First-principles data

Compound	Case	Functional	Remark	Result
the aqueous cleavage of the Si-O bond of Si(OH)2F-OSiH3 (a cluster model of SiO2) by water	4 further explicit waters, in pure water, an alternative to the lowest path found, associative path	ωB97M-V/SMD//B3LYP-D4	this method missed its lab check	Gibbs free energy barrier at 25 °C (largest rise from the reactants or any preceding minimum) 56.7 kJ mol⁻¹
the aqueous cleavage of the Ge-Ge bond of Ge(OGeH3)2(GeH3)-GeH3 (a cluster model of germanium under its native oxide) by water	3 further explicit waters, in pure water, associative path	PBE0-D3(BJ)/SMD//B3LYP-D4	this method missed its lab check; ωB97M-V's barriers for Ge and SiGe are far above those from measured etch rates	Gibbs free energy barrier at 25 °C (largest rise from the reactants or any preceding minimum) 133.5 kJ mol⁻¹; log10 of the Eyring rate constant per bond (s⁻¹) in pure water at 25 °C -10.6
the aqueous oxidation of the Si-Si bond of SiH3-SiH3 (a cluster model of silicon) by HO2⁻	no further explicit waters, etchant at 1 mol/L, an alternative to the lowest path found, multistep oxidation	DLPNO-CCSD(T)/CBS//B3LYP-D4 plus ωB97M-V/SMD solvation	this method missed its lab check; with so few waters the barrier may be far off	Gibbs free energy barrier at 25 °C (largest rise from the reactants or any preceding minimum) 31.3 kJ mol⁻¹
aqueous-phase scission of the Si-O linkage by HF in the Si(CH3)(OH)2-OSiH3 cluster representing a low-κ SiCOH dielectric	no further explicit waters, etchant at 1 mol/L, associative path	ωB97M-V/C-PCM//B3LYP-D4	this method missed its lab check	Gibbs free energy barrier at 25 °C (largest rise from the reactants or any preceding minimum) 102.0 kJ mol⁻¹; lg(k/s⁻¹) per bond from Eyring theory at 25 °C and c(etchant) = 1 mol/L -5.1
the aqueous cleavage of the Si-N bond of Si(NHSiH3)2(NH2)-NH2 (a cluster model of silicon nitride) by HF with H3PO4	3 further explicit waters, etchant at 1 mol/L, its parts already together, associative path	PBE0-D3(BJ)/SMD//B3LYP-D4	this method missed its lab check; ωB97M-V's Si-N barriers are far below those from measured etch rates	Gibbs free energy barrier at 25 °C (largest rise from the reactants or any preceding minimum) 43.2 kJ mol⁻¹; log10 of the Eyring rate constant per bond (s⁻¹) at 25 °C and 1 M preassociated etchant 5.2
Si-N bond breaking by H2O at the SiF2-NH site of the silicon nitride ring model SiF2NH(SiH2NH)3 in water	associative route in pure H₂O, 3 explicit waters in addition to the reactants	LC-ωPBE-D3(BJ)/SMD//B3LYP-D4	this method missed its lab check; ωB97M-V's Si-N barriers are far below those from measured etch rates	Gibbs free energy barrier at 25 °C (largest rise from the reactants or any preceding minimum) 40.4 kJ mol⁻¹; log10 of the Eyring rate constant per bond (s⁻¹) in pure water at 25 °C 5.7
aqueous-phase scission of the indium–nitrogen bond in In(OH)2(H2O)-NHIn(OH)2(H2O) (a molecular model for InN) by the F⁻ ion	3 added explicit waters, c(etchant) = 1 mol/L, via initial addition of the new group to the metal	ωB97M-V/SMD//B3LYP-D4	this method missed its lab check; the metal has fewer neighbors than in many solids, so may react far more easily than its film; the metal may hold too few waters; ωB97M-V's barriers on metals are below measured ones; forms with a further bridge, which can be much lower, were left out	Gibbs free energy barrier at 25 °C (largest rise from the reactants or any preceding minimum) 61.7 kJ mol⁻¹; lg(k/s⁻¹) per bond from Eyring theory at 25 °C and c(etchant) = 1 mol/L 2.0
the aqueous cleavage of the Sn-O bond of Sn(CH3)(OH)2-OSn(OH)2CH3 (a cluster model of a tin-oxo resist) by HF	3 further explicit waters, etchant at 1 mol/L, an alternative to the lowest path found, a path on which the metal first binds the new group	ωB97M-V/SMD//B3LYP-D4	this method missed its lab check; the metal has fewer neighbors than in many solids, so may react far more easily than its film; the metal may hold too few waters; ωB97M-V's barriers on metals are below measured ones; forms with a further bridge, which can be much lower, were left out	Gibbs free energy barrier at 25 °C (largest rise from the reactants or any preceding minimum) 37.7 kJ mol⁻¹
aqueous-phase hydrolysis of the Si-O linkage by water in the SiF3-OSi(OH)3 cluster representing SiO2	associative route in pure H₂O, 6 explicit waters in addition to the reactants	r2SCAN-D4/SMD//B3LYP-D4	this method missed its lab check	Gibbs free energy barrier at 25 °C (largest rise from the reactants or any preceding minimum) 33.0 kJ mol⁻¹; log10 of the Eyring rate constant per bond (s⁻¹) in pure water at 25 °C 7.0
wet-etch reaction in which HF in water breaks the Si-Si bond of silicon modeled as a SiH(SiH3)2-SiH3 cluster	4 added explicit waters, c(etchant) = 1 mol/L, direct no-adduct path instead of the lowest path located	r2SCAN-D4/SMD//B3LYP-D4	this method missed its lab check	Gibbs free energy barrier at 25 °C (largest rise from the reactants or any preceding minimum) 124.2 kJ mol⁻¹
acidic Si–O hydrolysis (cluster: Si(OSiH3)F2-OSiH3, model for: SiO2, etchant: aq. H3O⁺)	with 4 extra explicit water molecules and 1 M etchant, via an associative route	ωB97M-V/C-PCM//B3LYP-D4	this method missed its lab check; probably too high, as the hydronium must stay beside the bond	Gibbs free energy barrier at 25 °C (largest rise from the reactants or any preceding minimum) 78.7 kJ mol⁻¹; lg(k/s⁻¹) per bond from Eyring theory at 25 °C and c(etchant) = 1 mol/L -1.0
H3PO4-induced indium–nitrogen bond cleavage in [In(OH)3–NH2]⁻(aq) (a molecular model of InN under basic conditions)	3 added explicit waters, c(etchant) = 1 mol/L, via initial addition of the new group to the metal	PBE0-D3(BJ)/SMD//B3LYP-D4	this method missed its lab check; the metal has fewer neighbors than in many solids, so may react far more easily than its film; the metal may hold too few waters; ωB97M-V's barriers on metals are below measured ones	Gibbs free energy barrier at 25 °C (largest rise from the reactants or any preceding minimum, including off-path minima) 51.0 kJ mol⁻¹; lg(k/s⁻¹) per bond from Eyring theory at 25 °C and c(etchant) = 1 mol/L 3.9
hydrolytic cleavage of Si-O in Si(OH)2F-OH facilitated by H3PO4, in water	with 3 extra explicit water molecules and 1 M etchant, via an associative route	ωB97M-V/SMD//B3LYP-D4	this method missed its lab check	Gibbs free energy barrier at 25 °C (largest rise from the reactants or any preceding minimum) 56.0 kJ mol⁻¹; lg(k/s⁻¹) per bond from Eyring theory at 25 °C and c(etchant) = 1 mol/L 3.0; base-10 logarithm of the second-order rate constant per bond in L/(mol·s) from the Eyring equation at 25 °C and infinite dilution 3.0
wet-etch step in which water cleaves the Zr-O bond of ZrF3-OSi(OH)3 (cluster model of Zr silicate)	hydrolyzed in pure water, 3 more waters included explicitly	PBE0-D3(BJ)/SMD//B3LYP-D4	this method missed its lab check; the metal has fewer neighbors than in many solids, so may react far more easily than its film; the metal may hold too few waters; ωB97M-V's barriers on metals are below measured ones; forms with a further bridge, which can be much lower, were left out	Gibbs free energy barrier at 25 °C (largest rise from the reactants or any preceding minimum) 58.4 kJ mol⁻¹; log10 of the Eyring rate constant per bond (s⁻¹) in pure water at 25 °C 2.6
rupture of the Si–N linkage of Si(NHSiH3)(NH2)2-NH2, a molecular model of silicon nitride, by F⁻ together with NH4⁺ in aqueous medium	associative reaction path, 1 M etchant as a preformed complex, 3 added explicit waters	LC-ωPBE-D3(BJ)/SMD//B3LYP-D4	this method missed its lab check; ωB97M-V's Si-N barriers are far below those from measured etch rates	Gibbs free energy barrier at 25 °C (largest rise from the reactants or any preceding minimum) 41.3 kJ mol⁻¹; log10 of the Eyring rate constant per bond (s⁻¹) at 25 °C and 1 M preassociated etchant 5.6
aqueous reaction in which the ClO⁻ anion oxidizes the germanium–silicon bond of the SiGe model cluster Ge(SiH3)2(OH)-SiH3	3 additional explicit water molecules, 1 M etchant, single-step oxidation, alternative to the lowest pathway found	ωB97M-V/C-PCM//B3LYP-D4	this method missed its lab check; only the oxidant's O transfer was searched, and its Cl transfer may be much faster; ωB97M-V's barriers for Ge and SiGe are far above those from measured etch rates	Gibbs free energy barrier at 25 °C (largest rise from the reactants or any preceding minimum) 33.0 kJ mol⁻¹
acidic Al–O hydrolysis (cluster: AlF2(H2O)-OAl(OH)2(H2O), model for: Al2O3, etchant: aq. H3O⁺)	3 extra explicit H2O, [etchant] = 1 M, hydrolysis pathway	PBE0-D3(BJ)/SMD//B3LYP-D4	this method missed its lab check; the metal has fewer neighbors than in many solids, so may react far more easily than its film; the metal may hold too few waters; ωB97M-V's barriers on metals are below measured ones; forms with a further bridge, which can be much lower, were left out	Gibbs free energy barrier at 25 °C (largest rise from the reactants or any preceding minimum) 34.7 kJ mol⁻¹; lg(k/s⁻¹) per bond from Eyring theory at 25 °C and c(etchant) = 1 mol/L 6.7
oxidation in aqueous solution of the Si-Si bond in SiH(OH)-Si on an edge of a ten-silicon-atom cage capped with H, mimicking a (100) face, by H2O2 together with HF	3 extra explicit H2O, preassociated etchant at 1 mol/L, multistep oxidation	LC-ωPBE-D3(BJ)/SMD//B3LYP-D4	this method missed its lab check	Gibbs free energy barrier at 25 °C (largest rise from the reactants or any preceding minimum) 92.1 kJ mol⁻¹; log10 of the Eyring rate constant per bond (s⁻¹) at 25 °C and 1 M preassociated etchant -3.3
the aqueous oxidation of the Si-Si bond of SiF2-Si on an edge of a ten-atom cage cut from silicon and capped with H, as on a (100) face (a cluster model of silicon) by peracetic acid with HF	3 further explicit waters, etchant at 1 mol/L, its parts already together, multistep oxidation	LC-ωPBE-D3(BJ)/SMD//B3LYP-D4	this method missed its lab check	Gibbs free energy barrier at 25 °C (largest rise from the reactants or any preceding minimum) 72.3 kJ mol⁻¹; log10 of the Eyring rate constant per bond (s⁻¹) at 25 °C and 1 M preassociated etchant 0.1
Si–N bond cleavage by aqueous HF2⁻ in the silicon nitride cluster model SiF3-N(SiH3)2	with 6 extra explicit water molecules and 1 M etchant, via an associative route	PBE0-D3(BJ)/SMD//B3LYP-D4	this method missed its lab check; rough, as its top isn't a saddle; ωB97M-V's Si-N barriers are far below those from measured etch rates	Gibbs free energy barrier at 25 °C (largest rise from the reactants or any preceding minimum) 40.5 kJ mol⁻¹; lg(k/s⁻¹) per bond from Eyring theory at 25 °C and c(etchant) = 1 mol/L 5.7
the aqueous cleavage of the Ge-Si bond of GeH3-SiH3 (a cluster model of SiGe) by water (helped by NH3)	3 further explicit waters, etchant at 1 mol/L, direct path with no adduct	ωB97M-V/SMD//B3LYP-D4	this method missed its lab check; rough, as its top isn't a saddle; ωB97M-V's barriers for Ge and SiGe are far above those from measured etch rates	Gibbs free energy barrier at 25 °C (largest rise from the reactants or any preceding minimum) 150.2 kJ mol⁻¹; lg(k/s⁻¹) per bond from Eyring theory at 25 °C and c(etchant) = 1 mol/L -13.5; base-10 logarithm of the second-order rate constant per bond in L/(mol·s) from the Eyring equation at 25 °C and infinite dilution -13.5
the aqueous oxidation of the Ge-Si bond of GeH2(OH)-SiH3 (a cluster model of SiGe) by ClO⁻	3 further explicit waters, etchant at 1 mol/L, multistep oxidation	r2SCAN-D4/SMD//B3LYP-D4	this method missed its lab check; only the oxidant's O transfer was searched, and its Cl transfer may be much faster; ωB97M-V's barriers for Ge and SiGe are far above those from measured etch rates	Gibbs free energy barrier at 25 °C (largest rise from the reactants or any preceding minimum) 43.8 kJ mol⁻¹; lg(k/s⁻¹) per bond from Eyring theory at 25 °C and c(etchant) = 1 mol/L 5.1
hydrolysis of the Si–O bond in Si(OH)3-OSn(OH)3 (tin silicate cluster model) by water in aqueous solution	associative route in pure H₂O, 3 explicit waters in addition to the reactants	PBE0-D3(BJ)/SMD//B3LYP-D4	this method missed its lab check; the metal has fewer neighbors than in many solids, so may react far more easily than its film; the metal may hold too few waters; forms with a further bridge, which can be much lower, were left out	Gibbs free energy barrier at 25 °C (largest rise from the reactants or any preceding minimum) 65.1 kJ mol⁻¹; log10 of the Eyring rate constant per bond (s⁻¹) in pure water at 25 °C 1.4
aqueous reaction in which the HO2⁻ anion oxidizes the silicon–germanium bond of the SiGe model cluster Si(GeH3)(OH)2-GeH3	stepwise oxidative pathway, 1 M etchant, 2 added explicit waters	r2SCAN-D4/SMD//B3LYP-D4	this method missed its lab check; rough, as its top isn't a saddle; ωB97M-V's barriers for Ge and SiGe are far above those from measured etch rates	Gibbs free energy barrier at 25 °C (largest rise from the reactants or any preceding minimum) 37.0 kJ mol⁻¹; lg(k/s⁻¹) per bond from Eyring theory at 25 °C and c(etchant) = 1 mol/L 6.3